Computed values

fcc titanium was studied in WC, where its density of states N(E) averaged over approximately E_F ± 0.2 eV equals 1.652 states/eV per atom, its average v_F equals 3.560 10⁵ m/s and its structural energy difference ΔE relative to the bcc phase equals -34.98 meV/atom.
PtSe₆SnV in P3m1, No. 156 (+1% (0001) biaxial strain) was studied in PBEsol, where its density of states N(E) averaged over approximately E_F ± 0.2 eV equals 0.381 states/eV per atom, its spin polarization near the Fermi level equals 71.62 % and its largest single-site spin moment (m_max) equals 1.853 μ_B.
Within r2SCAN, an atomically thin sheet of Se₄SnV (remark: doubtful) is found to have a density of states N(E) averaged over approximately E_F ± 0.2 eV of 0.358 states/eV per atom, a spin polarization near the Fermi level of 63.87 % and a largest single-site spin moment (m_max) of 1.267 μ_B.
Within PBEsol, titanium arsenide in P6₃/mmc, No. 194 ([1-100]–[11-20] shear strain: +3%) is found to have a density of states N(E) averaged over approximately E_F ± 0.2 eV of 0.423 states/eV per atom, a total energy per atom referenced to zero strain of 2.800 meV/atom and a τ_shear of 1.777 GPa.